Computed values

| Crystal | Space group | Case | Method | C-site substitutional solution enthalpy of Sb [eV] | Solution energy of Sb on the C site at saturation [eV] | Misfit volume of substitutional antimony on the carbon sublattice [Å^3] |
|---|---|---|---|---|---|---|
| zirconium vanadium carbide Zr2V2C3 | C2/m | dilute Sb solute | r2SCAN meta-GGA | 4.99 | 5.98 | 18.4 |